DFT results

* GaZn₇Sm₁₆Sb₃₂ [No. 121]: r2SCAN+rVV10 (remark: 4f levels left out) theoretical band gap E_g 0.00 eV